Calculated properties

Compound & Symmetry & System & Method & Volume [Å^3/atom] \\
\hline
ordered Cs0.75Rb0.25Cl & Cmmm & -1% uniaxial deformation along [010] & GGA-PBE & 35 \\